[r²SCAN+rVV10] ε-GaSe (0001)/WSe2 (0001): work of separation = 0.26 J/m², shortest interatomic distance across the interface = 3.65 Å, dipole at the interface = -0.01 eV
[r²SCAN+rVV10] Al-terminated Ti2AlC (0001) (211 MAX structure)/TiAl (101) interface: work of separation = 3.05 J/m², W_ad (capped at 2γ_metal) = 3.05 J/m², wetting angle = 61 deg, metal–substrate distance = 2.35 Å